Simulation summary

Calculations on an O atom (bonded to 1 In, 1 Ga and 1 Zn; 3.04 Å from the defect) at an O vacancy holding one H (charge -1; as H on metal; the missing O was bonded to 1 Ga and 2 Zn; nearest metals Zn at 1.2 Å, Zn at 1.8 Å, Ga at 1.9 Å, Zn at 3.3 Å and Ga at 3.8 Å) in amorphous InGaZnO4 of low density (5.53 g/cm³) with r²SCAN (remark: such values missed their lab check; a learned potential made the glass; it may ionize in a larger cell; metals trap two of the electrons, and in HSE06 such forms are almost never as stable as charge +1) yield a quadrupole coupling C_Q of ¹⁷O of 4.67 MHz and a field-gradient asymmetry η of 0.20. Calculations on a Zn atom (bonded to 4 O; 2.03 Å from the defect) at an O vacancy (charge +2; the missing O was bonded to 3 In and 1 Zn; nearest metals Zn at 2.0 Å, In at 2.4 Å, In at 2.5 Å, In at 2.6 Å and In at 3.3 Å) in amorphous InZnO_x (In/Zn = 2/1) with r²SCAN (remark: such values missed their lab check; a learned potential made the glass) yield a quadrupole coupling C_Q of ⁶⁷Zn of -20.7 MHz and a field-gradient asymmetry η of 0.57.